Calculated properties

| Formula | Space group | Case | Method | Conduction band minimum below the vacuum level [eV] |
|---|---|---|---|---|
| PtSnMoS6 | P312 | sheet, 3 layers | r²SCAN+rVV10 | 5.77 |